Simulation summary

In3P2As [Imm2] / r²SCAN / a-axis length: 4.222 Å / unit-cell parameter b: 12.67 Å / unit cell dimension c: 5.973 Å / calculated density: 5.003 g/cc / nearest-neighbor distance averaged over all atoms: 2.570 Å / average distance from As to its 4 nearest neighbors: 2.632 Å
cubic Zn4Se3S [P-43m] / GGA-PBEsol / a-axis length: 5.568 Å / calculated density: 5.103 g/cc / nearest-neighbor distance averaged over all atoms: 2.379 Å / average distance from Se to its 4 nearest neighbors: 2.434 Å